compound & symmetry & functional & result \\
\hline
Cs2Sc2TeSe3 & #156 & r2SCAN+rVV10 shifted to the HSE06 gap & long-wavelength limit of the optical refractive index n∞ 2.50; high-frequency relative permittivity 6.27; refractive index at 589 nm 2.85; Δn (long-wavelength limit) 0.144; optical anisotropy Δn (589 nm) 0.361; threshold energy for direct absorption of 1 per micrometer 2.32 eV \\
BaYFe4O7 & #4 & r2SCAN+U shifted to the HSE06 gap & long-wavelength limit of the optical refractive index n∞ 2.06; high-frequency relative permittivity 4.26; refractive index at 589 nm 2.23; Δn (long-wavelength limit) 0.042; optical anisotropy Δn (589 nm) 0.131; threshold energy for direct absorption of 1 per micrometer 2.34 eV \\
ordered Cd0.2Zn0.8O & #119 & r2SCAN shifted to the HSE06 gap & long-wavelength limit of the optical refractive index n∞ 2.06; high-frequency relative permittivity 4.25; refractive index at 589 nm 2.36; Δn (long-wavelength limit) 0.020; optical anisotropy Δn (589 nm) 0.086; threshold energy for direct absorption of 1 per micrometer 1.90 eV \\
CsNa2SbBr6 & R3 & r2SCAN+rVV10 shifted to the HSE06 gap & long-wavelength limit of the optical refractive index n∞ 1.96; high-frequency relative permittivity 3.83; refractive index at 589 nm 2.05; Δn (long-wavelength limit) 0.001; optical anisotropy Δn (589 nm) 0.006; reciprocal dispersive power 13 \\
In4S3 & #58 & r2SCAN+rVV10 shifted to the HSE06 gap & long-wavelength limit of the optical refractive index n∞ 3.18; high-frequency relative permittivity 10.1; refractive index at 589 nm 3.83; Δn (long-wavelength limit) 0.474; optical anisotropy Δn (589 nm) 0.667; threshold energy for direct absorption of 1 per micrometer 1.07 eV \\
C4H8ErNO8 & #4 & r2SCAN+rVV10 shifted to the HSE06 gap & long-wavelength limit of the optical refractive index n∞ 1.61; high-frequency relative permittivity 2.60; refractive index at 589 nm 1.63; Δn (long-wavelength limit) 0.049; optical anisotropy Δn (589 nm) 0.053; reciprocal dispersive power 57 \\
TiO(SeO4) & C2/c & r2SCAN shifted to the HSE06 gap & long-wavelength limit of the optical refractive index n∞ 1.97; high-frequency relative permittivity 3.89; refractive index at 589 nm 2.03; Δn (long-wavelength limit) 0.187; optical anisotropy Δn (589 nm) 0.219; reciprocal dispersive power 23 \\
KSnF5 & #15 & r2SCAN shifted to the HSE06 gap & long-wavelength limit of the optical refractive index n∞ 1.36; high-frequency relative permittivity 1.84; refractive index at 589 nm 1.36; Δn (long-wavelength limit) 0.015; optical anisotropy Δn (589 nm) 0.015; reciprocal dispersive power 85 \\
C14H10CuN4O6S2 & P-1 & r2SCAN+rVV10 shifted to the HSE06 gap & long-wavelength limit of the optical refractive index n∞ 1.79; high-frequency relative permittivity 3.22; refractive index at 589 nm 1.84; Δn (long-wavelength limit) 0.448; optical anisotropy Δn (589 nm) 0.489; reciprocal dispersive power 24 \\
BaGa2O(BO3)2 & R32 & r2SCAN shifted to the HSE06 gap & long-wavelength limit of the optical refractive index n∞ 1.58; high-frequency relative permittivity 2.49; refractive index at 589 nm 1.59; Δn (long-wavelength limit) 0.017; optical anisotropy Δn (589 nm) 0.018; reciprocal dispersive power 59 \\
KLiNd2Mo4O16 & C2/c & r2SCAN shifted to the HSE06 gap & long-wavelength limit of the optical refractive index n∞ 2.04; high-frequency relative permittivity 4.16; refractive index at 589 nm 2.09; Δn (long-wavelength limit) 0.037; optical anisotropy Δn (589 nm) 0.040; reciprocal dispersive power 28 \\
RbK4CuAs2 & #194 & r2SCAN+rVV10 shifted to the HSE06 gap & long-wavelength limit of the optical refractive index n∞ 2.41; high-frequency relative permittivity 5.79; refractive index at 589 nm 3.10; Δn (long-wavelength limit) 0.449; optical anisotropy Δn (589 nm) 1.026; threshold energy for direct absorption of 1 per micrometer 1.69 eV \\